We ran r²SCAN on orthorhombic Pb₂PdF₆ (Cmce) and found that its hole mass parallel to the c-axis is 20 m_0 and its hole effective mass along [010] is 20 m_0.
We ran r2SCAN+rVV10 on monoclinic AgICl₂ (C2/m) and found that its hole effective mass along [010] is 0.50 m_0, its hole effective mass at 10 degrees from the direction perpendicular to the ab plane is 2.2 m_0 and its hole effective mass at 10° from the a axis is 5.8 m_0.
When trigonal SrCd₂P₂ (P3̄m1) is calculated with r²SCAN, the ab-plane hole mass is 0.36 m_0 and the hole mass parallel to the c-axis is 0.71 m_0.
When monoclinic C₆H₁₀N₈S₂ (C2/c) is calculated with r2SCAN+rVV10, the hole effective mass at 2° from the a axis is 1.3 m_0 and the hole effective mass at 2 degrees from the direction perpendicular to the ab plane is 18 m_0.